When one Co atom on free-standing monolayer h-BN with a divacancy is calculated with RPBE on r²SCAN+rVV10 geometries (remark: not checked against measurements; leaving the opening costs more), the barrier to pass through the sheet from where it lands is 0.26 eV.
We ran HSE06+rVV10 on r²SCAN+rVV10 geometries on single Li atom on freestanding 1T-PtS$_2$ monolayer with one S vacancy in the top S layer (remark: not checked against measurements) and found that its barrier to pass through the sheet from where it lands (from above) is 1.81 eV and its barrier to pass through the sheet from where it lands (from below) is 1.87 eV.
We ran HSE06+rVV10 on r²SCAN+rVV10 geometries on a lone Cu atom on a free-standing graphene sheet with a 555777-type double vacancy (remark: not checked against measurements) and found that its barrier to pass through the sheet from where it lands is 4.15 eV.
When isolated Ti atom on free-standing monolayer 1H-MoS$_2$ with one Nb-for-Mo substitution is calculated with r²SCAN+rVV10 (remark: not checked against measurements; assumes that the spin changes freely), the barrier to pass through the sheet from where it lands is 3.40 eV.
When one Ga atom on a perfect, vacancy-free 1T-PtS$_2$ ML sheet (freestanding) is calculated with r²SCAN+rVV10 (remark: not checked against measurements; a trap on the path costs more to leave), the barrier to pass through the sheet from where it lands is 2.40 eV.
We ran rev-vdW-DF2 on r²SCAN+rVV10 geometries on K adatom on free-standing 1L 1H-WS$_2$ with one top-face S atom exchanged for O (remark: not checked against measurements) and found that its barrier to pass through the sheet from where it lands (from above) is 10.83 eV and its barrier to pass through the sheet from where it lands (from below) is 10.38 eV.
We ran rev-vdW-DF2 on r²SCAN+rVV10 geometries on one Pt atom on free-standing pristine monolayer 1T-PtS2 (remark: not checked against measurements) and found that its barrier to pass through the sheet from where it lands is 3.00 eV.
When one Au atom on a perfect, vacancy-free 1T-PtSe$_2$ ML sheet (freestanding) is calculated with rev-vdW-DF2 on r²SCAN+rVV10 geometries (remark: not checked against measurements), the barrier to pass through the sheet from where it lands is 2.39 eV.